Q: What does DFT (r2SCAN) give for Ba2Co5Ge4 (C2/m)?
A: The modulus of rigidity (G) is 37.7 GPa, the elastic modulus is 94.6 GPa, the Poisson's ratio ν is 0.26, the crystal density is 6.68 g/cm3, the B is 64.2 GPa and the universal anisotropy factor AU is 1.1.

Q: What does DFT (r2SCAN) give for VNiIr2 (P4/mmm)?
A: The main component Vzz of the EFG tensor at V is -1.81 ×10²¹ V/m², the (Vxx − Vyy)/Vzz at the V site is 0.00, the magnitude of e²qQ/h at the V site is 2.28 MHz, the highest ν_NQR(V) is 0.488 MHz, the main component Vzz of the EFG tensor at Ni is -0.60 ×10²¹ V/m² and the (Vxx − Vyy)/Vzz at the Ni site is 0.00.

Task: estimate the DFT (r2SCAN) result for 119Sn Mössbauer spectroscopy of Pd7SnAs2Te2 (I4/mmm).
Answer: Sn isomer shift δ (vs. CaSnO3 or SnO2) 1.64 mm/s, ΔEQ(Sn) -0.26 mm/s, main component Vzz of the EFG tensor at Sn 3.20 ×10²¹ V/m² and (Vxx − Vyy)/Vzz at the Sn site 0.00

Task: estimate the DFT (r2SCAN) result for Ca2AuGa7 (P-4m2).
Answer: DOS at the Fermi level 0.21 per eV per atom